Mg2ZnO3 (P-3m1) (biaxially strained by +1% in the (11-20) plane) was studied in WC, where its conduction-band effective mass equals 0.30 m_0. A two-dimensional (2D) nanosheet of BiSbSeTe2 (both in-plane lattice constants changed by +4%) was studied in rVV10, where its conduction-band effective mass equals 0.08 m_0. Within LDA, GeSiN2O (P2_1) (biaxially strained by -2.4% in the (001) plane) is found to have a conduction-band effective mass of 0.44 m_0. Ti2SnSiO8 (Pmmm) (pressure: 8 GPa) was studied in r2SCAN, where its conduction-band effective mass equals 0.94 m_0. MgZn3O4 (P3m1) (+1% biaxial strain in the (11-20) plane) was studied in LDA, where its conduction-band effective mass equals 0.20 m_0. Within PBE, Ba2ZrSnO6 (Fm-3m) (+1.5% uniaxial strain along [111]) is found to have a conduction-band effective mass of 0.45 m_0. Within LDA, ScGa2BP4 (Pm) is found to have a conduction-band effective mass of 0.45 m_0. CsRbCd2F6 (Fm-3m) was studied in WC, where its conduction-band effective mass equals 0.41 m_0. ordered CdSe0.75Te0.25 (Cm) (under +2.25% shear between [010] and [100]) was studied in r2SCAN, where its conduction-band effective mass equals 0.09 m_0. Li2HfTeO6 (R3) was studied in r2SCAN, where its conduction-band effective mass equals 0.77 m_0. Within PBE, BeCd3O4 (Cm) (remark: doubtful: the gap is so narrow that the bands may be inverted) is found to have a conduction-band effective mass of 0.11 m_0. Within PBEsol, 27R-SiC is found to have a conduction-band effective mass of 0.38 m_0. Experiment gives SiC (phase not stated) an electron mass of 0.6 m_e.